Computed values

Compound & Symmetry & System & Theory & Minimum optical phonon frequency ω$_{min}$ at the Γ point (imaginary modes negative) [cm^-1] \\
\hline
MoS2 & - & sheet, -1.2% biaxial strain in its plane & DFT (PBEsol) & 287.6 \\
ordered Mg$_{0.5}$Zn$_{0.5}$Te & No. 115 & - & DFT (PBE) & 51.72 \\